First-principles data

Within r²SCAN, MgIr2Sn in P4/mmm is found to have a L* value of 74, a colour parameter a* of 2, a CIELAB yellow-blue coordinate b* of 7 and a CIE 1976 a,b chroma of 7.
Within r²SCAN, CuAl3 in Pnma is found to have a L* value of 91, a colour parameter a* of 1, a CIELAB yellow-blue coordinate b* of -1 and a CIE 1976 a,b chroma of 2.
Zr6IrPd5 in Immm was studied in r²SCAN, where its L* value equals 79, its colour parameter a* equals 2, its CIELAB yellow-blue coordinate b* equals 21 and its CIE 1976 a,b chroma equals 22.
Within r²SCAN, HfPd5Sb in P4/mmm is found to have a L* value of 82, a colour parameter a* of 0.00, a CIELAB yellow-blue coordinate b* of 2 and a CIE 1976 a,b chroma of 2.
Y3GeTe2 in C2/m was studied in r2SCAN+rVV10, where its L* value equals 65, its colour parameter a* equals -1, its CIELAB yellow-blue coordinate b* equals 3 and its CIE 1976 a,b chroma equals 3.
Pt4In in I4/m was studied in r²SCAN, where its L* value equals 85, its colour parameter a* equals -1, its CIELAB yellow-blue coordinate b* equals 5 and its CIE 1976 a,b chroma equals 5.
YPd4In3 in P4/mmm was studied in r²SCAN, where its L* value equals 74, its colour parameter a* equals -5, its CIELAB yellow-blue coordinate b* equals 3 and its CIE 1976 a,b chroma equals 6.
Within r²SCAN, Co2Ir in Cmcm is found to have a L* value of 86, a colour parameter a* of -1, a CIELAB yellow-blue coordinate b* of 0.00 and a CIE 1976 a,b chroma of 1.
Mg4Rh2In3 in C2/m was studied in r²SCAN, where its L* value equals 76, its colour parameter a* equals 2, its CIELAB yellow-blue coordinate b* equals 4 and its CIE 1976 a,b chroma equals 4.
Y4Pt5Zn in C2/m was studied in r²SCAN, where its L* value equals 74, its colour parameter a* equals 1, its CIELAB yellow-blue coordinate b* equals -3 and its CIE 1976 a,b chroma equals 3.
In2BiSe in I4_1/amd was studied in r2SCAN+rVV10, where its L* value equals 79, its colour parameter a* equals 1, its CIELAB yellow-blue coordinate b* equals -5 and its CIE 1976 a,b chroma equals 5.
Within r²SCAN, Sc3Ni2Sn4 in C2/m is found to have a L* value of 75, a colour parameter a* of -1, a CIELAB yellow-blue coordinate b* of -1 and a CIE 1976 a,b chroma of 2.